| compound | case | method | remark | result |
|---|---|---|---|---|
| amorphous In-Ga-Zn oxide (In:Ga:Zn = 1:3:6) | O atom (bonded to 1 In and 3 Zn; 3.11 Å from the defect) at interstitial H (charge -1; as H on metal; nearest metals Zn at 1.7 Å, Zn at 1.7 Å, Ga at 2.9 Å, Zn at 3.1 Å and Ga at 3.4 Å) | LAK on r2SCAN geometries | such values missed their lab check; a learned potential made the glass; usually not the lowest form at this charge; the sign means little, as η is near 1 | quadrupole coupling C_Q of ¹⁷O 1.83 MHz |
| amorphous In-Ga oxide (In:Ga = 1:1) | O atom (bonded to 3 Ga; 3.16 Å from the defect) at an O vacancy holding one H (charge +1; as H on metal; the missing O was bonded to 1 In and 2 Ga; nearest metals Ga at 1.6 Å, In at 2.2 Å, Ga at 2.8 Å, In at 3.4 Å and Ga at 3.6 Å) | DFT (r2SCAN) | such values missed their lab check; a learned potential made the glass; includes a lasting rearrangement of the glass | quadrupole coupling C_Q of ¹⁷O 4.41 MHz; field-gradient asymmetry η 0.52 |